Computed values

## ZrTaS$_{4}$ in No. 10
rev-vdW-DF2 results
volumetric mass density: 5.38 g cm⁻³
decomposition energy (negative if stable): 34 meV/atom
total density of states (TDOS) at E$_{F}$: 0.36 per eV per atom